DFT results

RPBE gives LaCu$_{2}$Pt$_{3}$ (space group Cmmm) (remark: doubtful: it includes the strain energy of another functional's geometry) a formation energy referenced to the P6/mmm phases of LaCu$_{5}$ and LaPt$_{5}$ of -128.5 meV/atom.